Simulation summary

Within r2SCAN+D3(BJ), a Br_Se center (site 3 of 5) in NbMo3S3Se5 (Cm, No. 8) (1 in 10) is found to have an electronic density of states near the Fermi level (within about 0.4 eV) of 0.321 states/eV per atom.

Within HISS, Y substituting for La in LaRhP (I41md) (1 in 10) is found to have an electronic density of states near the Fermi level (within about 0.4 eV) of 0.357 states/eV per atom.